According to r²SCAN-D4/SMD//B3LYP-D4, the breaking of the Ge-O bond in a cluster model of SiGe, Ge(SiH3)3-OH, on reaction with F⁻ in the aqueous phase (extra explicit waters: 3, etchant: 1 M, mechanism: associative) (remark: this method missed its lab check; no saddle was found, so a constrained structure stands in for it) has a Gibbs free energy of the first transition state (Ge-F bond formation) relative to the separated reactants at 25 °C of 61.8 kJ/mol.

According to LC-ωPBE-D3(BJ)/SMD//B3LYP-D4, the aqueous oxidation of the Si-As bond of SiH2(OH)-AsH2 (a cluster model of arsenic-doped silicon) by H2O2 with HCl (3 further explicit waters, etchant at 1 mol/L, its parts already together, multistep oxidation) (remark: this method missed its lab check; no saddle was found, so a constrained structure stands in for it) has a Gibbs free energy of the first transition state (Si-O bond formation) relative to the separated reactants at 25 °C of 46.2 kJ/mol.

At the r²SCAN-D4/SMD//B3LYP-D4 level, the aqueous cleavage of the Sn-O bond of Sn(OH)3-OGa(OH)2(H2O) (a cluster model of an oxide of In, Ga, Zn or Sn, such as IGZO or ITO) by HF2⁻ (3 further explicit waters, etchant at 1 mol/L, a path on which the metal first binds the new group) (remark: this method missed its lab check; includes the metal's uptake of water; the metal may hold too few waters; forms with a further bridge, which can be much lower, were left out) shows a first transition-state free energy with respect to infinitely separated reactants (tin–fluorine bond formation and hydrogen transfer, 25 °C) of -49.2 kJ/mol and a ΔG of TS2 vs. separated reactants (Sn–O cleavage, 25 °C) of -63.2 kJ/mol.

According to ωB97M-V/SMD//B3LYP-D4, the aqueous cleavage of the Sn-O bond of Sn(OH)3-OSn(OH)3 (a cluster model of SnO2) by H3PO4 (3 further explicit waters, etchant at 1 mol/L, a path on which the metal first binds the new group) (remark: this method missed its lab check; the vibrations don't confirm a saddle; includes the metal's uptake of water; the metal may hold too few waters; forms with a further bridge, which can be much lower, were left out) has a first transition-state free energy with respect to infinitely separated reactants (tin–oxygen bond formation and hydrogen transfer, 25 °C) of -67.4 kJ/mol.

According to PBE0-D3(BJ)/SMD//B3LYP-D4, the BF2-OSi(OH)3 + F⁻ reaction in water (B-O cleavage, borosilicate glass cluster model) (extra explicit waters: 3, etchant: 1 M, mechanism: associative) (remark: this method missed its lab check; no saddle was found, so a constrained structure stands in for it) has a first transition-state free energy with respect to infinitely separated reactants (boron–oxygen bond formation and hydrogen transfer, 25 °C) of 5.5 kJ/mol.

At the PBE0-D3(BJ)/SMD//B3LYP-D4 level, Si-C scission of SiF3-CH2Cl by F⁻ in water, modelling a low-k film before or after plasma exposure (extra explicit waters: 3, etchant: 1 M, mechanism: associative) (remark: this method missed its lab check; no saddle was found, so a constrained structure stands in for it) shows a Gibbs free energy of the first transition state (Si-F bond formation) relative to the separated reactants at 25 °C of 31.7 kJ/mol.

At the PBE0-D3(BJ)/SMD//B3LYP-D4 level, Si-O bond rupture in the Si(CH2CH2CF3)(OH)2-OSiH3 model cluster by H3PO4-assisted water attack in aqueous solution, representing a low-k film or a silane monolayer (extra explicit waters: 3, etchant: 1 M, mechanism: associative) (remark: this method missed its lab check; in ωB97M-V/SMD it lies below a neighboring minimum, so is no barrier from that side) shows a Gibbs free energy of the first transition state (Si-O bond formation) relative to the separated reactants at 25 °C of 79.3 kJ/mol and a Gibbs free energy change from the isolated reactants to the second transition state (hydrogen transfer) at 25 °C of 85.0 kJ/mol.

At the ωB97M-V/C-PCM//B3LYP-D4 level, the HF-mediated splitting of the Hf–O bond in the Hf(OH)3-OSi(OH)3 cluster model of hafnium silicate in aqueous media (extra explicit waters: 3, etchant: 1 M, path: new group binds to the metal first) (remark: this method missed its lab check; includes the metal's uptake of water; the metal may hold too few waters; forms with a further bridge, which can be much lower, were left out) shows a Gibbs free energy of the first transition state (Hf-F bond formation) relative to the separated reactants at 25 °C of -43.3 kJ/mol and a ΔG(TS3, Hf–O cleavage) vs. separated reactants at 25 °C of -59.4 kJ/mol.